In₂CO (space group I4̄2d)
functional: MACE-MPA-0 (machine-learned potential)
ΔH_f: -0.2 eV per atom

Ba₂SrSO₆ (space group Fm3̄m)
functional: PET-OMAD-S (machine-learned potential)
lowest optical-branch frequency at the BZ center (negative for an imaginary mode): 111.0 1/cm

Nb₅Cu (space group Cmmm), fixed V₅Cu cell
functional: PET-OMat-S (machine-learned potential)
lowest optical-branch frequency at the BZ center (negative for an imaginary mode): 135.5 1/cm

ScAlO₃ (space group P2₁/m), +3% (100) biaxial strain, out-of-plane dimension fixed
functional: GGA-PBEsol
remark: without LO-TO splitting
top zone-centre optical mode: 744 1/cm